{"formula": "Al₄AsP₃", "sg": "P4̄3m, #215", "xc": "GGA-PBEsol", "atomic volume [Å³ per atom]": 21.3}